Calculated properties

At the optB88-vdW//rev-vdW-DF2 level, CH3CO* dissociation into CH3* and CO* on Ir(100) (remark: not checked against measurements) shows a reaction energy (each species adsorbed separately) of -0.42 eV.
At the RPBE//rev-vdW-DF2 level, the reaction cyclo[C(CHCH3)CHCHCHCH]* → cyclo[C(CCH3)CHCHCHCH]* + H* on Co/Si-terminated CoSi2(110) (remark: not checked against measurements; the surface itself rearranges) shows a reaction energy (each species adsorbed separately) of 0.10 eV.